{"compound": "ZnCd3S3Te", "space_group": "R3m", "method": "PET-MAD-S 1.6 (machine-learned potential)", "lowest q = 0 optical phonon frequency ν_opt (minus sign if imaginary) [cm⁻¹]": 48.56}
{"compound": "AlV3Nb2", "space_group": "R-3m", "system": "+2.4% biaxial strain parallel to (11-20), zero out-of-plane strain", "method": "HSE06", "lowest q = 0 optical phonon frequency ν_opt (minus sign if imaginary) [cm⁻¹]": 135.0}
{"compound": "Cu4LaBa", "space_group": "P6/mmm", "method": "r2SCAN", "lowest q = 0 optical phonon frequency ν_opt (minus sign if imaginary) [cm⁻¹]": 50.04, "phonon contribution to the basal-plane electrical resistivity at 300 K [micro-ohm cm]": 27.89, "phonon-limited electrical resistivity ρ_c at 300 K [micro-ohm cm]": 91.38, "electron-phonon interaction constant lambda": 0.486, "conduction-electron mean free path at 300 K [nm]": 4.718}
{"compound": "Cs2SF4Cl2", "space_group": "I4/m", "method": "PBEsol", "lowest q = 0 optical phonon frequency ν_opt (minus sign if imaginary) [cm⁻¹]": 11.52, "relative permittivity ε_r (electronic contribution, averaged over directions)": 2.526, "directionally averaged long-wavelength refractive index": 1.589, "birefringence n_∥ − n_⊥ relative to the optic axis": 0.192}
{"compound": "ZnCuCa2O4", "space_group": "P4/mmm", "method": "SevenNet-l3i5 (machine-learned potential)", "lowest q = 0 optical phonon frequency ν_opt (minus sign if imaginary) [cm⁻¹]": -106.9}
{"compound": "CsH", "space_group": "P6_3/mmc", "method": "r2SCAN+D4", "lowest q = 0 optical phonon frequency ν_opt (minus sign if imaginary) [cm⁻¹]": 45.33, "relative permittivity ε_r (electronic contribution, averaged over directions)": 3.001, "directionally averaged long-wavelength refractive index": 1.732, "birefringence n_∥ − n_⊥ relative to the optic axis": 0.030, "measured": "CsH (Fm-3m): refractive index 1.28 (at 589 nm)"}
{"compound": "RhRuLa", "space_group": "Imma", "method": "PET-OMat-S (machine-learned potential)", "lowest q = 0 optical phonon frequency ν_opt (minus sign if imaginary) [cm⁻¹]": 69.78}
{"compound": "TiYB4", "space_group": "Immm", "method": "SevenNet-0 (machine-learned potential)", "lowest q = 0 optical phonon frequency ν_opt (minus sign if imaginary) [cm⁻¹]": 186.2}
{"compound": "InVO2", "space_group": "R-3m", "method": "HISS", "lowest q = 0 optical phonon frequency ν_opt (minus sign if imaginary) [cm⁻¹]": 74.90}
{"compound": "PbCO2Cl", "space_group": "C2/m", "system": "+2% biaxial strain parallel to (010), zero out-of-plane strain", "method": "PBEsol", "lowest q = 0 optical phonon frequency ν_opt (minus sign if imaginary) [cm⁻¹]": 33.35, "relative permittivity ε_r (electronic contribution, averaged over directions)": 4.532, "directionally averaged long-wavelength refractive index": 2.129}
{"compound": "Cd2NiRh", "space_group": "P4/mmm", "method": "r2SCAN", "lowest q = 0 optical phonon frequency ν_opt (minus sign if imaginary) [cm⁻¹]": 53.06}
{"compound": "Ba3In2O6", "space_group": "I4/mmm", "system": "+3% shear strain between [110] and [001]", "method": "PET-MAD-S 1.6 (machine-learned potential)", "lowest q = 0 optical phonon frequency ν_opt (minus sign if imaginary) [cm⁻¹]": 62.46}
{"compound": "VF2Cl2", "space_group": "P2/c", "system": "at 4.5 GPa", "method": "r2SCAN+D3(BJ)", "lowest q = 0 optical phonon frequency ν_opt (minus sign if imaginary) [cm⁻¹]": 89.32}
{"compound": "Cd2SiS4", "space_group": "I-42m", "method": "r2SCAN", "lowest q = 0 optical phonon frequency ν_opt (minus sign if imaginary) [cm⁻¹]": 63.12, "relative permittivity ε_r (electronic contribution, averaged over directions)": 4.852, "directionally averaged long-wavelength refractive index": 2.203, "birefringence n_∥ − n_⊥ relative to the optic axis": -0.012}
{"compound": "Ga2RhMg3", "space_group": "Immm", "system": "+1% uniaxial deformation along [100]", "method": "r2SCAN", "lowest q = 0 optical phonon frequency ν_opt (minus sign if imaginary) [cm⁻¹]": 83.05}
{"compound": "ZnCa3O4", "space_group": "Cmmm", "system": "-1.6% uniaxial deformation along [001]", "method": "r2SCAN", "lowest q = 0 optical phonon frequency ν_opt (minus sign if imaginary) [cm⁻¹]": -66.40, "relative permittivity ε_r (electronic contribution, averaged over directions)": 3.863, "directionally averaged long-wavelength refractive index": 1.965}